DFT results

## WAlO4 [C2/m], V substituting for W, 1 in 6
r2SCAN+D3(BJ)-ATM results
remark: doubtful: it includes the strain energy of another functional's geometry
energy of substitution: -0.90 eV

## O₅SiV₂ [I4₁/amd, tetragonal], cadmium incorporated on the vanadium sublattice, substitution level 1/8
r2SCAN+D3(BJ)-ATM results
energy of substitution: 3.10 eV

## fluorite-type platinum dialuminide [Fm3̄m, cubic], bismuth incorporated on the platinum sublattice, substitution level 1/16
r2SCAN results
energy of substitution: 3.27 eV

## yttrium tetraboride (YB₄) [P4/mbm, tetragonal], zirconium incorporated on the yttrium sublattice, substitution level 1/8
optB88-vdW results
remark: doubtful: it includes the strain energy of another functional's geometry
energy of substitution: 1.04 eV

## GeSi₃Sn₄ [Amm2, orthorhombic], lead incorporated on the germanium sublattice, substitution level 1/4
PET-OMAD-S+D3(BJ) (machine-learned potential) results
energy of substitution: 0.78 eV

## AlAu₂Pd₂ [I4/mmm, tetragonal], zinc incorporated on the aluminum sublattice, substitution level 1/5
r2SCAN results
energy of substitution: 0.82 eV

## indium disilicate (In₂Si₂O₇) [Fd3̄m, cubic], antimony incorporated on the silicon sublattice, substitution level 1/8
PBEsol results
energy of substitution: 5.57 eV

## pyrite-type lead(IV) oxide [Pa3̄, cubic], hafnium incorporated on the lead sublattice, substitution level 1/8
r2SCAN results
remark: doubtful
energy of substitution: -8.00 eV

## chalcopyrite cadmium silicon arsenide [I4̄2d, tetragonal], mercury incorporated on the cadmium sublattice, substitution level 1/10
PBEsol results
energy of substitution: 0.39 eV

## CaGa₆Pt₄ [P6̄m2, hexagonal], nickel incorporated on the platinum sublattice (10-fold site), substitution level 1/12
PBEsol results
energy of substitution: 0.90 eV

## tetragonal TlS [I4/mcm], Cd substituting for Tl (4-fold site), 1 in 16
r2SCAN results
energy of substitution: -0.23 eV

## germanium diselenide (GeSe₂) [C2/m, monoclinic], tellurium incorporated on the selenium sublattice, substitution level 1/24
r2SCAN+D3(BJ) results
energy of substitution: 0.47 eV

## orthorhombic lanthanum cuprate, scandium incorporated on the lanthanum sublattice, substitution level 1/8
PBEsol results
energy of substitution: 0.60 eV

## Nb5Si3 [Fmmm], V substituting for Si (10-fold site), 1 in 12
MACE-MPA-0 (machine-learned potential) results
energy of substitution: 2.75 eV

## In8P5Sb3 [P1], As substituting for Sb (site 1 of 3), 1 in 6
PET-OMAD-S (machine-learned potential) results
energy of substitution: -0.38 eV

## Ge₆Os₇Sc₄ [Im3̄m, cubic], magnesium incorporated on the scandium sublattice, substitution level 1/8
PBEsol results
energy of substitution: 2.05 eV